First-principles data

Calculations on C54 TiSi₂ (-1% strain applied along the [010] axis) with PET-OMat-S (machine-learned potential) yield an energy relative to the unstrained cell of 1.275 meV/atom and a uniaxial stress, positive in tension of -2.808 GPa.

Calculations on ordered Hg₀.₂₅Zn₀.₇₅S [P3m1] (under biaxial strain of +0.75% in the (0001) plane) with Stillinger-Weber (force field) yield an energy relative to the unstrained cell of 0.912 meV/atom and a mean in-plane stress, positive in tension of 0.937 GPa.

With PET-OMat-S+D3(BJ) (machine-learned potential), we obtain for NaCuH₂S₂ [Pccm] (+1% biaxial (010) strain at constant perpendicular cell length) (remark: doubtful: it relaxed to a cell whose proportions differ from the given one's by over 8%) an energy relative to the unstrained cell of 0.610 meV/atom and a mean in-plane stress, positive in tension of 0.623 GPa.

Calculations on NaBiTi₂O₆ [R3] (uniaxial ε_[0001] = +1.6%, ε⊥ = 0) with r2SCAN meta-GGA yield an energy relative to the unstrained cell of 1.637 meV/atom and a uniaxial stress, positive in tension of 2.750 GPa.

With PET-OMat-S (machine-learned potential), we obtain for FeCo₂NiB₄ [Amm2] (uniaxial ε_[001] = +2.4%, ε⊥ = 0) an energy relative to the unstrained cell of 6.648 meV/atom and a uniaxial stress, positive in tension of 10.83 GPa.

Calculations on Ti₂NbCN₂ [P3̄m1] (-4.5% biaxial (0001) strain at constant perpendicular cell length) with MACE-MPA-0 (machine-learned potential) yield an energy relative to the unstrained cell of 103.6 meV/atom and a mean in-plane stress, positive in tension of -41.52 GPa.

With GFN1-xTB (tight binding), we obtain for Ga3NO3 [R-3m] (+1% uniaxial strain along [11-20]) an energy relative to the unstrained cell of 0.592 meV/atom and a uniaxial stress, positive in tension of 1.654 GPa.

Calculations on ordered In₀.₇₅Ga₀.₂₅P₀.₅As₀.₅ [Cm] (+0.5% strain applied along the [010] axis) with DFT (PBEsol) yield an energy relative to the unstrained cell of 0.160 meV/atom and a uniaxial stress, positive in tension of 0.430 GPa.

With PET-MAD-S 1.6 (machine-learned potential), we obtain for ordered Hf₀.₅Zr₀.₅O₂ [Pmmn] (under biaxial strain of -2% in the (001) plane) an energy relative to the unstrained cell of 16.90 meV/atom and a mean in-plane stress, positive in tension of -12.41 GPa.

Calculations on TaAs [I4₁md] (+3% biaxial (110) strain at constant perpendicular cell length) with DFT (PBEsol) yield an energy relative to the unstrained cell of 41.11 meV/atom and a mean in-plane stress, positive in tension of 12.02 GPa.

Calculations on ZrSi₂O₆ [C222] (+4.5% biaxial (001) strain at constant perpendicular cell length) with rigid-ion Morse (force field) yield an energy relative to the unstrained cell of 47.91 meV/atom and a mean in-plane stress, positive in tension of 9.007 GPa.

Calculations on Ti₂Ru₄IrAl₃ [P4mm] (under biaxial strain of -2.4% in the (001) plane) with SevenNet-0 (machine-learned potential) yield an energy relative to the unstrained cell of 13.20 meV/atom and a mean in-plane stress, positive in tension of -6.484 GPa.

Calculations on a two-dimensional structure of PtZrSSe₃ (isotropic in-plane strain of +0.75%) with PET-OMAD-S (machine-learned potential) yield an energy relative to the unstrained cell of 0.959 meV/atom and a mean in-plane stress, positive in tension of 0.550 N/m.

Calculations on ordered Sc₀.₅In₀.₅N [C2/m] (under biaxial strain of -1% in the (001) plane) with DFT-LDA yield an energy relative to the unstrained cell of 2.946 meV/atom and a mean in-plane stress, positive in tension of -4.120 GPa.

With SevenNet-0 (machine-learned potential), we obtain for Zr₂TiGeO₈ [Cm] (under biaxial strain of -1.2% in the (010) plane) an energy relative to the unstrained cell of 3.484 meV/atom and a mean in-plane stress, positive in tension of -3.470 GPa.

With MEAM (force field), we obtain for Mn2Co3Ni3 [P-4m2] (+2% uniaxial strain along [001]) an energy relative to the unstrained cell of 1.985 meV/atom and a uniaxial stress, positive in tension of 2.848 GPa.